DFT results

| crystal | symmetry | system | theory | remark | Zr-91 spin-dipolar hyperfine constant A_dip (A∥ = A_iso + 2A_dip) [MHz] |
|---|---|---|---|---|---|
| HZO | Pc | lanthanum replacing zirconium paired with strontium replacing hafnium, polar orthorhombic phase, Hf and Zr in alternate (001) planes, charge 0, spin 1/2, about C1 symmetry, nucleus: Zr with 7 O at 2.11 to 2.19 Å, 2.14 Å from the atom with the most spin | PBEsol on HSE06 geometries | the defect's images may have set the spin's place; the isotropic part lacks core polarization | 0.20 |
| monoclinic zirconia | P2₁/c | selenium replacing oxygen, charge -1, spin 1/2, on the O site with 3 Zr at a mean 2.09 Å, about C1 symmetry, nucleus: Zr with 7 O at 2.04 to 2.34 Å and 1 Se at 3.42 Å, 4.03 Å from the atom with the most spin | DD-PBE0 on HSE06 geometries | hardly checked against measurements for such a metal; the orbital term is left out, and may be large; the isotropic part lacks core polarization | 0.91 |